Computed values

| formula | space group | functional | remark | net magnetic moment μ [Bohr magnetons per atom] | measured |
|---|---|---|---|---|---|
| FeCrGe | Pnma, No. 62 | r2SCAN | - | 0.00 | - |
| L12 Ni$_{3}$Fe | Pm-3m, No. 221 | r2SCAN | - | 1.33 | saturation moment per atom 1.2 μB (Cu3Au type, 0 K, ordered state) |
| BeMn$_{7}$Zr$_{4}$ | P-3m1, No. 164 | r2SCAN | the magnetic order is undecided | 0.20 | - |
| AlKTe$_{2}$ | I-42d, No. 122 | r2SCAN | - | 0.00 | - |
| LaAl4Si3 | R-3m | PBEsol | - | 0.00 | - |
| Y$_{2}$SrBaS$_{5}$ | P4/mmm, No. 123 | r2SCAN | - | 0.00 | - |
| Th$_{2}$FeN$_{4}$ | I4/mmm, No. 139 | PBEsol | the magnetic order is undecided | 0.30 | - |
| Sc3InSe6 | Pna21 | r2SCAN+rVV10 | - | 0.00 | - |
| ZnNiAsBr | Pm, No. 6 | r2SCAN+rVV10 | - | 0.00 | - |
| CuFeO$_{5}$As | C2/c, No. 15 | HSE06 | - | 0.00 | - |
| RuNiBa$_{2}$Te$_{6}$ | P2$_{1}$/c, No. 14 | r2SCAN | - | 0.00 | - |
| Fe$_{4}$ZnMgO$_{8}$ | R3m, No. 160 | r2SCAN+U | - | 0.71 | Mg0.5Zn0.5Fe2O4 (alloy, Fd-3m): saturation moment per atom 0.7 μB |